Computed values

* Rh13Ag3In14 in P4/mmm: DFT (r2SCAN) enthalpy of formation -0.44 eV/atom
* Na4RuGe in P4/nmm: DFT (r2SCAN) enthalpy of formation -0.08 eV/atom
* Ce3N4 in I-43d, no spin: DFT (r2SCAN) enthalpy of formation -1.50 eV/atom
* Ni3SiO5 in C2/m: DFT (r2SCAN) enthalpy of formation -1.70 eV/atom
* CdSiN2 in Pna21: r²SCAN+rVV10 enthalpy of formation -0.79 eV/atom
* KMgHF2 in P4/mmm: r²SCAN+rVV10 enthalpy of formation -2.53 eV/atom
* Ru3AlB2 in Pmm2: DFT (r2SCAN) enthalpy of formation -0.44 eV/atom
* MgS in P63/mmc: r²SCAN+rVV10 enthalpy of formation -1.63 eV/atom [lab value: MgS (Fm-3m): formation enthalpy -347 kJ/mol, or -1.8 eV/atom (298 K)]
* Rh3Sn2Bi in P6/mmm: DFT (r2SCAN) enthalpy of formation -0.38 eV/atom
* ScTi13N16 in P4/mmm: DFT (r2SCAN) enthalpy of formation -1.81 eV/atom
* BaY3Te4 in R-3m: r²SCAN+rVV10 enthalpy of formation -1.67 eV/atom
* Cs2PbGe in I41/a: DFT (r2SCAN) enthalpy of formation -0.35 eV/atom